Computed values

Within DFT (LDA), Zr2Co2Ni (Immm) is found to have a density of states N(E) averaged over approximately E$_F$ ± 0.4 eV of 1.171 states/eV per atom.

zirconium(IV) selenide (R3m, rhombohedral) was studied in rVV10, where its density of states N(E) averaged over approximately E$_F$ ± 0.4 eV equals 0.571 states/eV per atom, its isotropic shear modulus μ (Hill approximation) equals 16.43 GPa, its VRH Young's modulus equals 43.05 GPa, its C$_{11}$ equals 108.2 GPa, its C$_{12}$ equals 42.77 GPa and its C$_{13}$ equals 11.85 GPa.

Pt2Si (I4/mmm) was studied in SCAN, where its density of states N(E) averaged over approximately E$_F$ ± 0.4 eV equals 0.257 states/eV per atom.

Within rSCAN, CaGeN (P4/nmm, tetragonal) is found to have a density of states N(E) averaged over approximately E$_F$ ± 0.4 eV of 0.158 states/eV per atom.

Ti2CuZn3 (R-3m) was studied in hybrid DFT (HSE06), where its density of states N(E) averaged over approximately E$_F$ ± 0.4 eV equals 0.413 states/eV per atom, its spin polarization ratio near the Fermi energy equals -2.05 % and its maximum spin magnetic moment on a single atom equals 1.278 μB.

Th2CuAgP2O2 (P-4m2) was studied in DFT (r2SCAN), where its density of states N(E) averaged over approximately E$_F$ ± 0.4 eV equals 0.030 states/eV per atom.

Ti$_6$TaNb (Pmm2, orthorhombic) ((1,1) superlattice) was studied in TASK, where its density of states N(E) averaged over approximately E$_F$ ± 0.4 eV equals 1.102 states/eV per atom.

InSnCu$_2$ (P-3m1, trigonal) ((4,4) superlattice) was studied in optPBE-vdW, where its density of states N(E) averaged over approximately E$_F$ ± 0.4 eV equals 0.365 states/eV per atom.

Ce$_2$IrPtSi$_2$ (Imm2, orthorhombic) ((1,1) superlattice) was studied in r2SCAN+rVV10, where its density of states N(E) averaged over approximately E$_F$ ± 0.4 eV equals 2.186 states/eV per atom.

Within DFT (LDA), Hf$_2$IrPdSi$_2$ (P2$_1$/c, monoclinic) ((2,2) superlattice) is found to have a density of states N(E) averaged over approximately E$_F$ ± 0.4 eV of 0.462 states/eV per atom.

YZrCo$_2$Al (Imm2, orthorhombic) was studied in DFT (r2SCAN), where its density of states N(E) averaged over approximately E$_F$ ± 0.4 eV equals 0.897 states/eV per atom.

Within SOGGA, LuCuSi (P6$_3$/mmc, hexagonal) is found to have a density of states N(E) averaged over approximately E$_F$ ± 0.4 eV of 0.397 states/eV per atom.

Within BEEF-vdW, NbIrCo$_2$ (Ama2, orthorhombic) is found to have a density of states N(E) averaged over approximately E$_F$ ± 0.4 eV of 0.968 states/eV per atom, a spin polarization ratio near the Fermi energy of -7.51 % and a maximum spin magnetic moment on a single atom of 0.632 μB.

Within DFT (r2SCAN), NaSmTe2 (R-3m) is found to have a density of states N(E) averaged over approximately E$_F$ ± 0.4 eV of 1.074 states/eV per atom, a spin polarization ratio near the Fermi energy of 63.80 % and a maximum spin magnetic moment on a single atom of 5.168 μB.

hafnium diantimonide (P4/nmm, tetragonal) was studied in DFT (PBEsol), where its density of states N(E) averaged over approximately E$_F$ ± 0.4 eV equals 0.353 states/eV per atom, its isotropic shear modulus μ (Hill approximation) equals 40.76 GPa, its VRH Young's modulus equals 107.2 GPa, its C$_{11}$ equals 139.3 GPa, its C$_{13}$ equals 49.60 GPa and its C$_{33}$ equals 193.7 GPa.

La$_2$Pd$_2$Cu (Cmmm, orthorhombic) was studied in SOGGA, where its density of states N(E) averaged over approximately E$_F$ ± 0.4 eV equals 0.715 states/eV per atom.

FeNi$_2$W (P4/mmm, tetragonal) was studied in GAM, where its density of states N(E) averaged over approximately E$_F$ ± 0.4 eV equals 0.808 states/eV per atom.

Ni$_4$GeSi (P4/mmm, tetragonal) was studied in mTASK, where its density of states N(E) averaged over approximately E$_F$ ± 0.4 eV equals 0.420 states/eV per atom.

A15 Mo$_3$Ge (Pm-3n, cubic) was studied in DFT (PBEsol), where its density of states N(E) averaged over approximately E$_F$ ± 0.4 eV equals 0.503 states/eV per atom.

PdTeSe (P3m1) (1 + 1 superlattice) was studied in HSE06+D3(BJ), where its density of states N(E) averaged over approximately E$_F$ ± 0.4 eV equals 0.345 states/eV per atom, its isotropic shear modulus μ (Hill approximation) equals 30.51 GPa, its VRH Young's modulus equals 82.14 GPa, its Poisson's ratio (Hill) equals 0.346, its longitudinal sound speed in the polycrystalline material equals 3.926 km/s and its speed of sound (shear waves, polycrystal) equals 1.904 km/s.

Within LAK, Ti$_3$Nb (Pmmn, orthorhombic) is found to have a density of states N(E) averaged over approximately E$_F$ ± 0.4 eV of 1.159 states/eV per atom.

SrCaAgMg (P-1, triclinic) ((2,2) superlattice) was studied in DFT (PBEsol), where its density of states N(E) averaged over approximately E$_F$ ± 0.4 eV equals 0.767 states/eV per atom.

Ba2Cu2BiAs (P-6m2) (1 + 1 superlattice) was studied in hybrid DFT (HSE06), where its density of states N(E) averaged over approximately E$_F$ ± 0.4 eV equals 0.127 states/eV per atom.

WPt$_2$Co (Ama2, orthorhombic) was studied in HISS, where its density of states N(E) averaged over approximately E$_F$ ± 0.4 eV equals 0.413 states/eV per atom, its spin polarization ratio near the Fermi energy equals 9.07 % and its maximum spin magnetic moment on a single atom equals 2.280 μB.

Within r2SCAN+rVV10, Sr$_2$FeCuO$_4$ (Amm2, orthorhombic) ((1,1) superlattice) is found to have a density of states N(E) averaged over approximately E$_F$ ± 0.4 eV of 0.135 states/eV per atom, a spin polarization ratio near the Fermi energy of 4.36 % and a maximum spin magnetic moment on a single atom of 3.172 μB.

Within DFT (PBEsol), YTiGe (P4/nmm, tetragonal) is found to have a density of states N(E) averaged over approximately E$_F$ ± 0.4 eV of 1.068 states/eV per atom.

CuNiO2 (Pmmm) (1 + 1 superlattice) was studied in DFT (PBEsol), where its density of states N(E) averaged over approximately E$_F$ ± 0.4 eV equals 0.524 states/eV per atom, its isotropic shear modulus μ (Hill approximation) equals 37.28 GPa, its VRH Young's modulus equals 104.7 GPa, its Poisson's ratio (Hill) equals 0.404, its longitudinal sound speed in the polycrystalline material equals 6.061 km/s and its speed of sound (shear waves, polycrystal) equals 2.432 km/s.

Fe$_2$Co$_2$Ni$_3$Pd$_3$ (Pc, monoclinic) ((2,2) superlattice) was studied in DFT (PBEsol), where its density of states N(E) averaged over approximately E$_F$ ± 0.4 eV equals 1.065 states/eV per atom, its spin polarization ratio near the Fermi energy equals -61.37 % and its maximum spin magnetic moment on a single atom equals 2.718 μB.

Within DFT (r2SCAN), TiVB2 (P21/c) (2 + 2 superlattice) is found to have a density of states N(E) averaged over approximately E$_F$ ± 0.4 eV of 0.405 states/eV per atom.

monteponite (cadmium monoxide) was studied in DFT (LDA), where its density of states N(E) averaged over approximately E$_F$ ± 0.4 eV equals 0.304 states/eV per atom.

Within TASK, VCrN (P31m, trigonal) ((1,1) superlattice) is found to have a density of states N(E) averaged over approximately E$_F$ ± 0.4 eV of 0.838 states/eV per atom.

SnGeSi$_2$C$_2$ (I-4m2, tetragonal) ((1,1) superlattice) was studied in DFT (PBEsol), where its density of states N(E) averaged over approximately E$_F$ ± 0.4 eV equals 0.307 states/eV per atom.